Computed values

Within r2SCAN+U, tetragonal Ba3 Fe2 O7 (I4/mmm) is found to have a ΔEf of -2.3 eV atom⁻¹. Within r²SCAN, orthorhombic Au2 Rh2 Y5 (Cmce) is found to have a ⟨q_Bader⟩(Y) of 1.61 e, a ⟨q_Bader⟩(Rh) of -2.08 e and a ⟨q_Bader⟩(Au) of -1.96 e. Within r²SCAN, CaPtTeO6 (P312) is found to have a bulk modulus of 115 GPa. Within r²SCAN, orthorhombic Co6 Hf1 Zn6 (Immm) is found to have a ΔEf of -0.1 eV atom⁻¹. Ni6Pt5Ge (Immm) was studied in r²SCAN, where its Ge 4p orbital occupancy per atom equals 3.0 and its band center ε_4p − EF of occupied Ge states equals -5.00 eV. tetragonal Bi2 Y1 (I4/mcm) was studied in r2SCAN+rVV10, where its CIELAB lightness L* equals 77, its a* (CIELAB colour) equals 0.00, its color parameter b* equals 0.00 and its chroma C* equals 0.00. orthorhombic Ga6 Hf1 V6 (Immm) was studied in r²SCAN, where its first-neighbor distance r(V–V) equals 2.56 Å, its distance between the nearest vanadium and gallium atoms equals 2.62 Å and its distance between the nearest hafnium and gallium atoms equals 2.78 Å. hexagonal B1 Ir4 Sc1 (P6/mmm) was studied in r²SCAN, where its ⟨q_Bader⟩(Sc) equals 1.78 e, its ⟨q_Bader⟩(Ir) equals -0.48 e and its ⟨q_Bader⟩(B) equals 0.14 e.